Simulation summary

## LaPtCuGa in R3m
r2SCAN results
electronic density of states near the Fermi level (within about 0.2 eV): 0.543 states/eV per atom
Fermi velocity averaged over the Fermi surface: 5.347 10⁵ m/s
direction-averaged ωp: 4.936 eV
ab-plane unscreened plasma frequency: 5.564 eV
unscreened plasma frequency along c: 3.344 eV
ρ0λ averaged over transport directions: 13.65 10⁻¹⁶ Ω m²

## Ga2Ir2YMg in P-3m1, no. 164, +2% (0001) biaxial strain, out-of-plane dimension fixed
LDA+SOC results
electronic density of states near the Fermi level (within about 0.2 eV): 0.330 states/eV per atom

## CoRuMoW in Pmm2, no. 25
PBEsol results
electronic density of states near the Fermi level (within about 0.2 eV): 1.038 states/eV per atom
Fermi velocity averaged over the Fermi surface: 3.580 10⁵ m/s
GH: 112.5 GPa
VRH Young's modulus: 300.2 GPa
direction-averaged ωp: 5.909 eV
ρ0λ averaged over transport directions: 6.582 10⁻¹⁶ Ω m²

## MoTi3Si2 in Fmm2, no. 42
PBEsol results
electronic density of states near the Fermi level (within about 0.2 eV): 0.761 states/eV per atom
GH: 116.2 GPa
VRH Young's modulus: 285.2 GPa
direction-averaged ωp: 3.426 eV
ρ0λ averaged over transport directions: 13.13 10⁻¹⁶ Ω m²
Hill-averaged Poisson ratio: 0.228

## NbWC2 in Pmm2, no. 25
LDA (VWN) results
electronic density of states near the Fermi level (within about 0.2 eV): 0.629 states/eV per atom
Fermi velocity averaged over the Fermi surface: 3.600 10⁵ m/s

## TiTa3C2 in Pm, no. 6
r2SCAN results
electronic density of states near the Fermi level (within about 0.2 eV): 0.569 states/eV per atom
direction-averaged ωp: 3.628 eV
ρ0λ averaged over transport directions: 14.50 10⁻¹⁶ Ω m²

## Al2AuBa2 in R-3m, no. 166
r2SCAN+SOC results
remark: doubtful
electronic density of states near the Fermi level (within about 0.2 eV): 0.896 states/eV per atom

## ZnIrBa2N in P4/mmm, no. 123
LDA results
electronic density of states near the Fermi level (within about 0.2 eV): 0.433 states/eV per atom

## Ta3In in P4/mmm, +2.4% biaxial strain in the (100) plane, other dimensions held
PBEsol results
electronic density of states near the Fermi level (within about 0.2 eV): 0.570 states/eV per atom
Fermi velocity averaged over the Fermi surface: 3.572 10⁵ m/s
E_strain: 22.53 meV atom⁻¹
mean biaxial stress (tension positive): 7.732 GPa

## GaMn5 in Cmmm, no. 65
LDA results
electronic density of states near the Fermi level (within about 0.2 eV): 1.150 states/eV per atom
spin polarization P close to the Fermi level: 38.04 %
highest spin moment of any atom: 2.414 μB

## tantalum disulphide in R-3m, no. 166, under uniaxial strain of -0.8% in the [1-100] direction
HSE06+D3(BJ) results
electronic density of states near the Fermi level (within about 0.2 eV): 0.377 states/eV per atom
Fermi velocity averaged over the Fermi surface: 6.832 10⁵ m/s
E_strain: 0.751 meV atom⁻¹
axial stress under uniaxial loading (tensile positive): -1.622 GPa

## Sc6RuP2 in P-62m
N12 results
electronic density of states near the Fermi level (within about 0.2 eV): 1.202 states/eV per atom